Simulation summary

Na2As2SeS3 in P1 by DFT (r2SCAN) → magnetic moment 0.0 μ_B/atom
MgMoZn8 in P-3m1 by DFT (r2SCAN) → magnetic moment 0.0 μ_B/atom
ClLi2NNi in No. 123 by DFT (r2SCAN) → magnetic moment 0.0 μ_B/atom
BaBiCd in No. 187 by r2SCAN+rVV10 (remark: the magnetic order is undecided) → magnetic moment 0.1 μ_B/atom
O8ScV2Y in No. 119 by DFT (r2SCAN) → magnetic moment 0.0 μ_B/atom
Cs2CdP2O7 in C2/c by DFT (r2SCAN) → magnetic moment 0.0 μ_B/atom
AgNaO8Re2 in No. 82 by r2SCAN+rVV10 → magnetic moment 0.0 μ_B/atom
cadmium hydroxyfluoride in No. 19 by DFT (r2SCAN) → magnetic moment 0.0 μ_B/atom